Computed values

According to harmonic transition-state theory on optB88-vdW//rev-vdW-DF2, the reaction Al(CH3CH(CH2)CH3)F2* → AlF2* + CH3CH(CH2)CH3* on Al-terminated D023-ZrAl3(110) (remark: the same calculation in rev-vdW-DF2 missed its lab check on barriers) has a decadic logarithm of the forward rate coefficient in s⁻¹ at 200 °C of 6.4, a decadic logarithm of the forward rate coefficient in s⁻¹ at 300 °C of 7.6, a decadic logarithm of the forward rate coefficient in s⁻¹ at 400 °C of 8.4, a 300 °C reverse rate constant per site at unit coverages, log10(k/s⁻¹) of 10.9 and a log10 of the reactive uptake coefficient per gas-surface collision at T = 300 °C of 0.0.